Calculated properties

Within r²SCAN+rVV10, Na3SiTe3 (P21/c) is found to have a shear modulus of 11 GPa and an E-modulus of 28 GPa.
tetragonal Pt2NiFe (P4/mmm) was studied in DFT-r2SCAN, where its shear modulus equals 104 GPa and its E-modulus equals 272 GPa.
tetragonal MnCrTaSi6 (I4mm) was studied in DFT-r2SCAN, where its shear modulus equals 153 GPa and its E-modulus equals 361 GPa.
hexagonal osmium tribromide (P63/mcm) was studied in r²SCAN+D3, where its shear modulus equals 10 GPa and its E-modulus equals 26 GPa.
rhombohedral InLiSe (R-3m) was studied in r²SCAN+rVV10, where its shear modulus equals 19 GPa and its E-modulus equals 48 GPa.
tetragonal Sc3AsTe (P4/nmm) was studied in DFT-r2SCAN, where its shear modulus equals 44 GPa and its E-modulus equals 107 GPa.
orthorhombic GaCo7Zr4 (Amm2) was studied in DFT-r2SCAN, where its shear modulus equals 46 GPa and its E-modulus equals 126 GPa.
Within DFT-r2SCAN, tetragonal tetrapalladium sulfide (P-421c) is found to have a shear modulus of 39 GPa and an E-modulus of 108 GPa.